Calculated properties

Calculations on monoclinic ordered Sn$_{0.5}$Ge$_{0.5}$S$_{0.25}$Se$_{0.25}$Te$_{0.5}$ (space group Pm, #6) (2 + 2 superlattice) with HSE06@PBE yield a calculated E$_g$ of 0.70 eV.
With HSE06@PBE, we obtain for WMoS2Te2 (space group P3m1) a calculated E$_g$ of 0.79 eV.